r²SCAN predicts that the (101) facet of La4Os (I41/amd) (remark: on (101), C next to La, H to La and Os) has a dissociative adsorption barrier of gas-phase CH4 (r2SCAN) of 0.72 eV, a r2SCAN CH4* dissociation barrier of 0.85 eV, a r²SCAN transition state energy for dissociative chemisorption of CH4 of 0.72 eV and a r²SCAN co-adsorption energy of adjacent CH4 fragments of -0.54 eV. r²SCAN gives the (110) facet of Y2RuIr (Fm-3m) (remark: on (110), with the saddle 0.13 eV below the gas) a dissociative adsorption barrier of gas-phase CH4 (r2SCAN) of 0.00 eV. r²SCAN gives the (103) facet of YTcN2 (Pnma) (remark: on (103), next to Tc) a dissociative adsorption barrier of gas-phase CH4 (r2SCAN) of 0.25 eV, a r2SCAN CH4* dissociation barrier of 0.49 eV and a r²SCAN transition state energy for dissociative chemisorption of CH4 of 0.25 eV. r²SCAN predicts that the (110) facet of Ta13Fe2 (Pnnm) (remark: on (110), next to Ta) has a dissociative adsorption barrier of gas-phase CH4 (r2SCAN) of 0.21 eV, a r2SCAN CH4* dissociation barrier of 0.50 eV, a r²SCAN transition state energy for dissociative chemisorption of CH4 of 0.21 eV and a r²SCAN co-adsorption energy of adjacent CH4 fragments of -1.27 eV. r²SCAN gives the (100) facet of Sc4Co2GaGe (P4/mmm) (remark: on the Sc2CoGa side of (100), C next to Sc, H to Co and Sc) a dissociative adsorption barrier of gas-phase CH4 (r2SCAN) of 0.39 eV and a r²SCAN transition state energy for dissociative chemisorption of CH4 of 0.39 eV. r²SCAN gives the (001) facet of Na18LiMg17RhBi17 (Pm) (remark: on the second side of (001), next to Rh) a dissociative adsorption barrier of gas-phase CH4 (r2SCAN) of 0.51 eV, a r2SCAN CH4* dissociation barrier of 0.63 eV, a r²SCAN transition state energy for dissociative chemisorption of CH4 of 0.51 eV and a r²SCAN co-adsorption energy of adjacent CH4 fragments of -1.01 eV. r²SCAN predicts that the (001) facet of La5Tl3 (P4/ncc) (remark: on (001), C next to La, H to La and Tl) has a dissociative adsorption barrier of gas-phase CH4 (r2SCAN) of 0.67 eV, a r2SCAN CH4* dissociation barrier of 0.85 eV and a r²SCAN transition state energy for dissociative chemisorption of CH4 of 0.67 eV. r²SCAN predicts that the (110) facet of TiIr4Zn3 (Im-3m) (remark: on the TiIr2Zn side of (110), next to Ir) has a dissociative adsorption barrier of gas-phase CH4 (r2SCAN) of 0.56 eV, a r2SCAN CH4* dissociation barrier of 0.68 eV and a r²SCAN transition state energy for dissociative chemisorption of CH4 of 0.56 eV. r²SCAN gives the (10-1) facet of La4Ni3IrAl4 (Pm) (remark: on the second side of (10−1), C next to La and Ni, H to Ni) a dissociative adsorption barrier of gas-phase CH4 (r2SCAN) of 0.57 eV, a r2SCAN CH4* dissociation barrier of 0.73 eV and a r²SCAN transition state energy for dissociative chemisorption of CH4 of 0.57 eV. r²SCAN gives the (11-20) facet of Ti5Re3Pt (P3m1) (remark: on (11−20), next to Ti) a dissociative adsorption barrier of gas-phase CH4 (r2SCAN) of 0.30 eV, a r2SCAN CH4* dissociation barrier of 0.45 eV, a r²SCAN transition state energy for dissociative chemisorption of CH4 of 0.30 eV and a r²SCAN co-adsorption energy of adjacent CH4 fragments of -1.49 eV. r²SCAN predicts that the (100) surface of Zn2TaN3 (Cmc21) (remark: on (100), C next to Zn, H to N and Ta) has a dissociative adsorption barrier of gas-phase CH4 (r2SCAN) of 1.11 eV, a r2SCAN CH4* dissociation barrier of 1.26 eV and a r²SCAN transition state energy for dissociative chemisorption of CH4 of 1.11 eV. r²SCAN gives the (112) facet of ZrTi3Si4 (Pmmn) (remark: on (112), C next to Zr, H to Si and Zr) a dissociative adsorption barrier of gas-phase CH4 (r2SCAN) of 0.94 eV, a r2SCAN CH4* dissociation barrier of 1.19 eV, a r²SCAN transition state energy for dissociative chemisorption of CH4 of 0.94 eV and a r²SCAN co-adsorption energy of adjacent CH4 fragments of 0.39 eV. r²SCAN gives the (041) facet of IrPd4Cu9Ga2 (Cmmm) (remark: on (041), next to Ir) a dissociative adsorption barrier of gas-phase CH4 (r2SCAN) of 0.45 eV, a r2SCAN CH4* dissociation barrier of 0.53 eV and a r²SCAN transition state energy for dissociative chemisorption of CH4 of 0.45 eV. r²SCAN gives the (111) facet of LiThCu4 (F-43m) (remark: on the Cu side of (111), C next to Th, H to Cu and Th) a dissociative adsorption barrier of gas-phase CH4 (r2SCAN) of 0.60 eV, a r2SCAN CH4* dissociation barrier of 0.78 eV and a r²SCAN transition state energy for dissociative chemisorption of CH4 of 0.60 eV.